Calculated properties

Calculations on Y9ScIn2N12 (space group C2/m) with PET-OMAD-S (machine-learned potential) yield a formation energy of -1.55 eV/atom.